compound	space group	theory	average volume per atom [Å³/atom]
CuAu-I ordered InGaAs2	P-4m2	LDA	24.9